diamond-cubic germanium
functional: PET-OMat-S (machine-learned potential)
Vickers hardness (empirical estimate): 6.331 GPa
longitudinal speed of sound in a polycrystal: 4.708 km/s
transverse speed of sound in a polycrystal: 2.888 km/s
elastic Debye temperature: 329.1 K
measured: microindentation hardness = 800 kgf/mm² (single crystal), longitudinal speed of sound = 5400 m/s, or 5.4 km/s, transverse speed of sound = 3.207 km/s (cubic, 0 K), Debye temperature = 374 K